Simulation summary

Q: What does MACE-MPA-0 (machine-learned potential) give for a neutral Y interstitial in MgY4Te5 (I4/m) (30-atom cell, from the pure elements)?
A: The defect formation enthalpy ΔHf is 1.80 eV.

Q: What does rev-vdW-DF2 give for the neutral Au_{As} defect in Cs3K2AuAs2 (R-3m) (32-atom simulation cell, with respect to the elemental phases)?
A: The defect formation enthalpy ΔHf is 1.75 eV.

Task: estimate the r2SCAN meta-GGA result for the neutral Vac_{W} defect in TiVWSi6 (P2) (36-atom simulation cell, with respect to the elemental phases).
Answer: defect formation enthalpy ΔHf 3.18 eV

Q: What does rVV10 give for the neutral V_{Sn} defect (site 4 of 4) in MgCdSn4O6 (Cm) (36-atom simulation cell, with respect to the elemental phases)?
A: The defect formation enthalpy ΔHf is 2.58 eV.

Q: What does optB88-vdW give for the neutral V_{Al} defect (next to 9 Al and 2 Mn) in MnCoAl12 (Amm2) (28-atom simulation cell, with respect to the elemental phases) (remark: doubtful: it includes the strain energy of another functional's geometry)?
A: The defect formation enthalpy ΔHf is 1.15 eV.

Task: estimate the r²SCAN+SOC result for the neutral V_{Zr} defect (site 1 of 4) in Zr4NbCN4 (Cm) (30-atom simulation cell, with respect to the elemental phases) (remark: doubtful: it includes the strain energy of another functional's geometry).
Answer: defect formation enthalpy ΔHf 3.02 eV

Q: What does r2SCAN meta-GGA give for the neutral V_{O} defect (3-fold site) in H8CdCuO4Cl4 (P-1) (36-atom simulation cell, with respect to the elemental phases) (remark: doubtful: it includes the strain energy of another functional's geometry)?
A: The defect formation enthalpy ΔHf is 3.91 eV.

Q: What does DFT-LDA give for the neutral Te_{Hg} defect (site 2 of 5) in CdHg5STe5 (Cm) (36-atom simulation cell, with respect to the elemental phases) (remark: doubtful: it includes the strain energy of another functional's geometry)?
A: The defect formation enthalpy ΔHf is 1.52 eV.

Task: estimate the r²SCAN+rVV10 result for the neutral S_{i} defect in MgScS2 (R-3m) (28-atom simulation cell, with respect to the elemental phases).
Answer: defect formation enthalpy ΔHf 1.76 eV

Task: estimate the HSE06 hybrid DFT result for the neutral V_{Zn} defect (site 3 of 3) in CdZn3STe3 (Pm) (32-atom simulation cell, with respect to the elemental phases) (remark: doubtful: it includes the strain energy of another functional's geometry).
Answer: defect formation enthalpy ΔHf 3.49 eV

Task: estimate the MACE-MPA-0 (machine-learned potential) result for the neutral V_{B} defect in Al2BP2As (P3m1) (54-atom simulation cell, with respect to the elemental phases).
Answer: defect formation enthalpy ΔHf 0.45 eV

Task: estimate the HSE06 hybrid DFT result for the neutral Zn_{Mg} defect (site 1 of 2) in MgZnSiO4 (C2/m) (28-atom simulation cell, with respect to the elemental phases) (remark: doubtful: it includes the strain energy of another functional's geometry).
Answer: defect formation enthalpy ΔHf 2.94 eV

Task: estimate the r2SCAN meta-GGA result for the neutral Se_{Ni} defect (4-fold site) in AgNi5Se8 (I-4m2) (28-atom simulation cell, with respect to the elemental phases).
Answer: defect formation enthalpy ΔHf 1.54 eV

Q: What does HSE06 hybrid DFT give for the neutral V_{Mg} defect (11-fold site) in BaMg6Ga4 (P-6m2) (33-atom simulation cell, with respect to the elemental phases) (remark: doubtful: it includes the strain energy of another functional's geometry)?
A: The defect formation enthalpy ΔHf is 1.27 eV.

Task: estimate the r²SCAN+rVV10 result for the neutral V_{As} defect in Pd3As (P1) (Pd-rich limit, 32-atom supercell) (remark: doubtful: it includes the strain energy of another functional's geometry).
Answer: defect formation enthalpy ΔHf 1.07 eV

Q: What does MACE-MPA-0+D3(BJ) (machine-learned potential) give for the neutral V_{Te} defect in zinc telluride (P-3m1) (Zn-rich limit, 36-atom supercell)?
A: The defect formation enthalpy ΔHf is 1.71 eV.

Task: estimate the DFT (PBEsol) result for the neutral V_{In} defect in Na3AuIn2 (Fd-3m) (24-atom simulation cell, with respect to the elemental phases).
Answer: defect formation enthalpy ΔHf 1.02 eV

Q: What does HSE06 hybrid DFT give for the neutral Be_{Zn} defect in MgBeZnTe3 (P3m1) (24-atom simulation cell, with respect to the elemental phases)?
A: The defect formation enthalpy ΔHf is 0.36 eV.

Q: What does r2SCAN meta-GGA give for the neutral V_{Cu} defect (next to 3 Ag and 9 Cu) in CoAgCu3 (R3m) (35-atom simulation cell, with respect to the elemental phases)?
A: The defect formation enthalpy ΔHf is 1.03 eV.

Q: What does r²SCAN+SOC give for the neutral V_{Ta} defect in TaW4Ir5 (P4/mmm) (40-atom simulation cell, with respect to the elemental phases) (remark: doubtful)?
A: The defect formation enthalpy ΔHf is 2.99 eV.

Task: estimate the HSE06 hybrid DFT result for the neutral Na_{i} defect in CsNa2P (Pmmn) (32-atom simulation cell, with respect to the elemental phases) (remark: doubtful: it includes the strain energy of another functional's geometry).
Answer: defect formation enthalpy ΔHf 1.50 eV

Q: What does r2SCAN meta-GGA give for the neutral V_{Ru} defect (site 2 of 3) in Sc4Ru3Pd (P4/mmm) (32-atom simulation cell, with respect to the elemental phases)?
A: The defect formation enthalpy ΔHf is 1.04 eV.

Q: What does SevenNet-0 (machine-learned potential) give for the neutral Al_{C} defect (site 1 of 3) in HfTi5AlC3 (R3m) (40-atom simulation cell, with respect to the elemental phases)?
A: The defect formation enthalpy ΔHf is 4.53 eV.

Task: estimate the r2SCAN meta-GGA result for the neutral V_{P} defect (site 1 of 4) in ordered AlP0.625Sb0.375 (Amm2) (32-atom simulation cell, with respect to the elemental phases).
Answer: defect formation enthalpy ΔHf 4.45 eV

Task: estimate the DFT-LDA result for a neutral Te-on-Pb antisite (site 2 of 3) in MgPb3Se2Te2 (R3m) (32-atom cell, from the pure elements) (remark: doubtful: it includes the strain energy of another functional's geometry).
Answer: defect formation enthalpy ΔHf 1.99 eV

Task: estimate the SG4 result for the neutral C_{i} defect in ScZnGaAl (Pmmm) (32-atom simulation cell, with respect to the elemental phases).
Answer: defect formation enthalpy ΔHf 1.08 eV

Task: estimate the PET-OMat-S+D3(BJ) (machine-learned potential) result for a neutral Na-on-Ba antisite in NaBa3SbO6 (R-3c) (44-atom cell, from the pure elements).
Answer: defect formation enthalpy ΔHf 3.50 eV

Task: estimate the r2SCAN meta-GGA result for a neutral Te-on-Ge antisite in LaAgGeTe3 (P21/m) (24-atom cell, from the pure elements).
Answer: defect formation enthalpy ΔHf 1.28 eV

Task: estimate the MACE-MPA-0 (machine-learned potential) result for the neutral O_{i} defect in LiIrBi2O6 (R3) (30-atom simulation cell, with respect to the elemental phases).
Answer: defect formation enthalpy ΔHf 0.70 eV

Q: What does DFT-LDA give for the neutral Se_{Te} defect (site 2 of 3) in ordered GaTe0.375Se0.625 (Pm) (32-atom simulation cell, with respect to the elemental phases) (remark: doubtful: it includes the strain energy of another functional's geometry)?
A: The defect formation enthalpy ΔHf is -0.54 eV.

Q: What does PET-OMAD-S (machine-learned potential) give for the neutral Pd_{Mg} defect in Mg2TiPd9 (P4/mmm) (48-atom simulation cell, with respect to the elemental phases)?
A: The defect formation enthalpy ΔHf is 1.72 eV.

Task: estimate the r²SCAN+SOC result for the neutral Pd_{Sb} defect (8-fold site) in CePdSb2 (P4/nmm) (32-atom simulation cell, with respect to the elemental phases) (remark: doubtful: it includes the strain energy of another functional's geometry).
Answer: defect formation enthalpy ΔHf 0.38 eV